Calculated properties

Calculations on W/Cu(110) (single adatom, 1.5% biaxial tensile strain) with transition-state theory on r2SCAN+rVV10 (remark: not checked against measurements; the adatom is metastable, as it's lower once it enters or rearranges the surface; functionals disagree on its spin) yield a rate per path of hopping in the second easiest direction (25 °C) of 1.2e-17 s⁻¹, a rate per path of hopping in the second easiest direction (100 °C) of 9.8e-12 s⁻¹, a rate per path of hopping in the second easiest direction (250 °C) of 5.2e-05 s⁻¹ and a rate per path of hopping in the second easiest direction (400 °C) of 0.28 s⁻¹. With transition-state theory on RPBE with r2SCAN+rVV10's prefactor, we obtain for a single In adatom on W(100) (remark: the same calculation in r2SCAN+rVV10 missed its lab check on barriers) a rate per path of hopping in the second easiest direction (25 °C) of 0.0042 s⁻¹, a rate per path of hopping in the second easiest direction (100 °C) of 4.2 s⁻¹, a rate per path of hopping in the second easiest direction (250 °C) of 11000 s⁻¹ and a rate per path of hopping in the second easiest direction (400 °C) of 910000 s⁻¹. With transition-state theory on r2SCAN+rVV10, we obtain for a single Na adatom on bare InP(110) (remark: this method missed its lab check on barriers) a rate per path of hopping in the second easiest direction (25 °C) of 82 s⁻¹, a rate per path of hopping in the second easiest direction (100 °C) of 11000 s⁻¹, a rate per path of hopping in the second easiest direction (250 °C) of 3e+06 s⁻¹ and a rate per path of hopping in the second easiest direction (400 °C) of 6.6e+07 s⁻¹. With transition-state theory on RPBE with r2SCAN+rVV10's prefactor, we obtain for a P adatom on Mo(211) (remark: the same calculation in r2SCAN+rVV10 missed its lab check on barriers) a rate per path of hopping in the second easiest direction (25 °C) of 2.7e-07 s⁻¹, a rate per path of hopping in the second easiest direction (100 °C) of 0.0019 s⁻¹, a rate per path of hopping in the second easiest direction (250 °C) of 45 s⁻¹ and a rate per path of hopping in the second easiest direction (400 °C) of 12000 s⁻¹. Calculations on an individual O atom on an uncovered GaAs(110) substrate with transition-state theory on r2SCAN+rVV10 (remark: this method missed its lab check on barriers; the saddle lies beneath the surface) yield a rate per path of hopping in the second easiest direction (25 °C) of 8.9e-22 s⁻¹, a rate per path of hopping in the second easiest direction (100 °C) of 5.9e-15 s⁻¹, a rate per path of hopping in the second easiest direction (250 °C) of 3.6e-07 s⁻¹ and a rate per path of hopping in the second easiest direction (400 °C) of 0.0074 s⁻¹. With transition-state theory on r2SCAN+rVV10, we obtain for a W adatom on Ag(110) (remark: this method missed its lab check on barriers; the adatom is metastable, as it's lower once it enters or rearranges the surface) a rate per path of hopping in the second easiest direction (25 °C) of 1.2e-10 s⁻¹, a rate per path of hopping in the second easiest direction (100 °C) of 3.7e-06 s⁻¹, a rate per path of hopping in the second easiest direction (250 °C) of 0.48 s⁻¹ and a rate per path of hopping in the second easiest direction (400 °C) of 320 s⁻¹. Calculations on a W adatom on Ir(110) with transition-state theory on PBEsol (remark: the same calculation in r2SCAN+rVV10 missed its lab check on barriers) yield a rate per path of hopping in the second easiest direction (25 °C) of 1e-25 s⁻¹, a rate per path of hopping in the second easiest direction (100 °C) of 3e-18 s⁻¹, a rate per path of hopping in the second easiest direction (250 °C) of 9.8e-10 s⁻¹ and a rate per path of hopping in the second easiest direction (400 °C) of 5.1e-05 s⁻¹. Calculations on a C adatom on Rh(110) with transition-state theory on r2SCAN+rVV10 with PBEsol's prefactor (remark: this method missed its lab check on barriers; the slab's magnetism may be an artefact) yield a rate per path of hopping in the second easiest direction (25 °C) of 0.014 s⁻¹, a rate per path of hopping in the second easiest direction (100 °C) of 13 s⁻¹, a rate per path of hopping in the second easiest direction (250 °C) of 33000 s⁻¹ and a rate per path of hopping in the second easiest direction (400 °C) of 2.6e+06 s⁻¹.